Computed values

## CH3CH(ads) → CH3(ads) + CH(ads) on Al3Ta(110) with Al termination
rev-vdW-DF2 results
breaking C–C bond length in the transition state: 2.17 Å
absolute value of the transition-state imaginary frequency, frozen slab: 461 cm-1
transition-state net Bader charge of the adsorbate: -1.74 e
ΔE_ZPE‡ for the forward reaction: -0.08 eV

## tungsten silicide WSi2 in I4/mmm, free-standing (101) slab, 2.97 nm thick,, [010] transport at 300 K, 30 atomic layers, two Si-terminated surfaces with an as-cut outer Si–W interlayer distance of 0.99 Å
r²SCAN results
remark: not checked against measurements
width-normalized ballistic conductance at ΔEF = -0.2 eV: 13.8 G₀/nm
width-normalized ballistic conductance at ΔEF = -0.1 eV: 11.8 G₀/nm
width-normalized ballistic conductance at ΔEF = +0.1 eV: 8.93 G₀/nm
width-normalized ballistic conductance at ΔEF = +0.2 eV: 7.65 G₀/nm

## Al vacancy on Al-terminated L12 Al3Sc(210), most stable bulk-truncated termination
RPBE results
remark: not checked against measurements; its lowest form is 2 × Al vacancy plus Al adatom; a lower form of the defect may exist; uses lower magnetic states in which it wasn't relaxed; this ideal face wouldn't be stable in equilibrium
effective formation energy at 300 °C relative to the stoichiometric bulk crystal: 0.00 eV

## chlorine transfer from adsorbed SiCl3F to the Si-terminated (10-11) surface of hexagonal MoSi2 to form adsorbed SiCl2F
optB88-vdW//rev-vdW-DF2 results
remark: the same calculation in rev-vdW-DF2 missed its lab check
intrinsic activation energy of the surface step, from the adsorbed reactant: 0.87 eV
Ea,app (from the gas-phase reactant): 0.35 eV

## P dopant at a twin boundary on the (21-31) plane of hcp ruthenium, areal solute density 1.07 atoms/nm²
r²SCAN results
remark: this method missed its lab check
min. E_seg, E(most stable segregation site) − E(most stable site in bulk Ru): -2.00 eV

## F-loss channel forming SiF(OH)⁻ in DEA to gaseous SiF2(OH)
PBE0-D3(BJ)//ωB97X-D3(BJ) results
remark: not checked against measurements
minimum energy thermochemically required for the reaction at 0 K: 4.44 eV

## otherwise clean adatom-terminated Si(111)(2×2), reaction H* + H* → H2(g) (recombinative desorption) at an adatom and the nearest rest atom (Ge-H and Ge-H), lateral cell area of 1.54 nm²
transition-state theory on HSE06-D3(BJ)//r²SCAN+rVV10 results
remark: r2SCAN+rVV10 missed its lab check on barriers; its electronic state is in doubt
log k (base 10, s⁻¹), 400 °C: 0.7
log k (base 10, s⁻¹), 600 °C: 3.6
log k (base 10, s⁻¹), 800 °C: 5.5
log k (base 10, s⁻¹), 1000 °C: 6.8

## clean (110)-oriented GaAs surface, surface As atom (bonded to H and 3 Ga; 0.4 Å below the adsorbate-free surface's top heavy atom) beside reacted HBr (split into Br (on Ga) and H (on As)), coverage = 0.74/nm2
PBEsol ΔSCF on r²SCAN+rVV10 geometries results
remark: its lab check passed, but had no case like this; its calibration, in a metal, may not carry over; other products may be lower
As 3d5/2 core-level binding energy (CLBE, from the surface's pre-adsorption vacuum level, aligned to one measured peak): 46.47 eV

## gas-phase reaction Ti(NEt2)4 + NH3 → Ti(NH2)(NEt2)3 + HNEt2
transition-state theory on PBE0-D3(BJ) results
remark: not checked against measurements; the barrier from the reactants' complex may be much higher
lg(k′/s⁻¹) at 200 °C and 100 Pa coreactant partial pressure, pseudo-first-order: -5.6
lg(k′/s⁻¹) at 300 °C and 100 Pa coreactant partial pressure, pseudo-first-order: -4.4
lg(k′/s⁻¹) at 400 °C and 100 Pa coreactant partial pressure, pseudo-first-order: -3.4

## HfZrO4 in Pc, Cu on Hf's site, polar orthorhombic phase, Hf and Zr in alternate (001) planes, charge -2, spin 1/2, about C1 symmetry, nucleus: O with 2 Zr at 1.95 to 2.05 Å and 1 Cu at 2.21 Å, 2.21 Å from the atom with the most spin
DD-PBE0 on HSE06 geometries results
a_iso(¹⁷O): 2.19 MHz
electron–nuclear dipolar coupling constant T for ¹⁷O (A∥ = A_iso + 2T): -0.63 MHz
net unpaired spin inside the atomic Voronoi polyhedron: -0.003 electrons

## a-InGaZnO (In:Ga:Zn = 3:1:2), O atom (bonded to 1 In, 1 Ga and 1 Zn; 2.87 Å from the defect) at interstitial H (charge +1; as a hydroxyl; nearest metals Zn at 2.3 Å, Zn at 2.5 Å, Zn at 2.5 Å, In at 2.6 Å and In at 2.7 Å)
r²SCAN results
remark: such values missed their lab check; a learned potential made the glass; the sign means little, as η is near 1
¹⁷O QCC (C_Q): -5.19 MHz
η (EFG): 0.91

## removal of one chlorine atom from an isolated GeH2FCl molecule to leave GeH2F
ωB97M-V//ωB97X-D3(BJ) results
remark: not checked against measurements
bond dissociation energy at 0 K: 4.18 eV